[rev-vdW-DF2] cleavage of chlorine from surface-bound AlCl3I, with AlCl2I and Cl both staying adsorbed, on Al3Ta(110) terminated by aluminum: length of the breaking Al-Cl bond in the transition state = 2.35 Å, magnitude of the imaginary vibrational wavenumber at the saddle point, slab kept rigid = 104 cm⁻¹, net Bader charge on the adsorbate in the activated complex = -1.09 e, zero-point energy contribution to the forward activation barrier = -0.02 eV
[rev-vdW-DF2] cleavage of chlorine from surface-bound Al(C2H5)Cl, with Al(C2H5) and Cl both staying adsorbed, on RuAl(100) terminated by aluminum: length of the breaking Al-Cl bond in the transition state = 3.86 Å, magnitude of the imaginary vibrational wavenumber at the saddle point, slab kept rigid = 8 cm⁻¹, net Bader charge on the adsorbate in the activated complex = 0.07 e, zero-point energy contribution to the forward activation barrier = -0.01 eV
[rev-vdW-DF2] the reaction Al(CH3CH(CH2)CH3)3Cl* → Al(CH3CH(CH2)CH3)3* + Cl* on Al/Co-terminated CoAl(110) (remark: the program warned about an electronic state; the barrier may be too low, as DFT didn't follow the whole path): length of the breaking Al-Cl bond in the transition state = 2.85 Å, magnitude of the imaginary vibrational wavenumber at the saddle point, slab kept rigid = 34 cm⁻¹, net Bader charge on the adsorbate in the activated complex = -0.69 e, zero-point energy contribution to the forward activation barrier = 0.01 eV
[rev-vdW-DF2] the reaction AlHCl2* → AlHCl* + Cl* on Al-terminated Al3Ti(110): length of the breaking Al-Cl bond in the transition state = 2.99 Å, magnitude of the imaginary vibrational wavenumber at the saddle point, slab kept rigid = 79 cm⁻¹, net Bader charge on the adsorbate in the activated complex = -1.43 e, zero-point energy contribution to the forward activation barrier = -0.02 eV
[rev-vdW-DF2] the reaction Al(CH3)3Cl* → Al(CH3)3* + Cl* on Ru(0001) (remark: the barrier may be far too high, as the path may not begin at the reactant's lowest pose; further bonds break past the saddle): length of the breaking Al-Cl bond in the transition state = 2.91 Å, magnitude of the imaginary vibrational wavenumber at the saddle point, slab kept rigid = 47 cm⁻¹, net Bader charge on the adsorbate in the activated complex = -0.48 e, zero-point energy contribution to the forward activation barrier = -0.04 eV
[rev-vdW-DF2] splitting of surface-bound AlCl into adsorbed aluminum and chlorine atoms on Ni(111): length of the breaking Al-Cl bond in the transition state = 2.67 Å, magnitude of the imaginary vibrational wavenumber at the saddle point, slab kept rigid = 53 cm⁻¹, net Bader charge on the adsorbate in the activated complex = 0.52 e, zero-point energy contribution to the forward activation barrier = -0.02 eV
[rev-vdW-DF2] reaction Al(CH3CH(CH2)CH3)Cl* → Al(CH3CH(CH2)CH3)* + Cl* on Al-terminated θ-CuAl2(001): length of the breaking Al-Cl bond in the transition state = 3.06 Å, magnitude of the imaginary vibrational wavenumber at the saddle point, slab kept rigid = 81 cm⁻¹, zero-point energy contribution to the forward activation barrier = -0.02 eV
[rev-vdW-DF2] Al(CH3)Cl* dissociation to Al(CH3)* + Cl* on the (110) face of the γ phase of TiAl, Al-terminated: length of the breaking Al-Cl bond in the transition state = 3.44 Å, magnitude of the imaginary vibrational wavenumber at the saddle point, slab kept rigid = 45 cm⁻¹, net Bader charge on the adsorbate in the activated complex = -0.89 e, zero-point energy contribution to the forward activation barrier = -0.01 eV
[rev-vdW-DF2] dissociation of adsorbed Al(CH3)3Cl into adsorbed Al(CH3)3 and Cl on the Al/Rh-terminated RhAl(110) surface: length of the breaking Al-Cl bond in the transition state = 3.32 Å, magnitude of the imaginary vibrational wavenumber at the saddle point, slab kept rigid = 74 cm⁻¹, net Bader charge on the adsorbate in the activated complex = -0.32 e, zero-point energy contribution to the forward activation barrier = -0.01 eV
[rev-vdW-DF2] dissociation of Al(acac)Cl* into Al(acac)* and Cl* on Al/Ni-terminated NiAl(110), acac: acetylacetonate: length of the breaking Al-Cl bond in the transition state = 4.36 Å, magnitude of the imaginary vibrational wavenumber at the saddle point, slab kept rigid = 19 cm⁻¹, net Bader charge on the adsorbate in the activated complex = 0.23 e, zero-point energy contribution to the forward activation barrier = -0.01 eV
[rev-vdW-DF2] dissociation of adsorbed AlH(CH3)Cl into adsorbed AlH(CH3) and Cl on the Al/Ir-terminated IrAl(110) surface: length of the breaking Al-Cl bond in the transition state = 2.75 Å, magnitude of the imaginary vibrational wavenumber at the saddle point, slab kept rigid = 89 cm⁻¹, net Bader charge on the adsorbate in the activated complex = 0.42 e, zero-point energy contribution to the forward activation barrier = -0.01 eV
[rev-vdW-DF2] the reaction AlH3Cl* → AlH3* + Cl* on Cu(111): length of the breaking Al-Cl bond in the transition state = 2.84 Å, magnitude of the imaginary vibrational wavenumber at the saddle point, slab kept rigid = 86 cm⁻¹, net Bader charge on the adsorbate in the activated complex = -0.22 e, zero-point energy contribution to the forward activation barrier = -0.05 eV
[rev-vdW-DF2] elementary step AlH3Cl* + * → AlH3* + Cl* on Ir(111) (remark: the barrier may be far too high, as the path may not begin at the reactant's lowest pose): length of the breaking Al-Cl bond in the transition state = 3.03 Å, magnitude of the imaginary vibrational wavenumber at the saddle point, slab kept rigid = 89 cm⁻¹, net Bader charge on the adsorbate in the activated complex = 0.65 e, zero-point energy contribution to the forward activation barrier = -0.02 eV